First-principles data

1. MgCd2Zn2S5 [R3m, #160], at 2 GPa: WC CBM effective mass 0.17 m_0
2. Li6PAs [P-6m2], +1.5% biaxial strain in the (10-10) plane: GGA-PBE CBM effective mass 0.30 m_0